Calculated properties

Compound, Space group, Method, Result
HgRuF5, C2/c, r2SCAN+rVV10, hole mass (at 21° from the normal to the bc plane) 1.9 m_e; hole mass (at 16° from [10−1]) 40 m_e
Cs2KZrF6, "R-3, No. 148", r2SCAN, hole mass (in the ab plane) 37 m_e
C14H15O22S4Sc3, "P-1, No. 2", r2SCAN+rVV10, hole mass (along a) 1.6 m_e
Rb2SbB3O8, "P21/c, No. 14", r2SCAN, hole mass (at 6° from a) 9.4 m_e; hole mass (along b) 36 m_e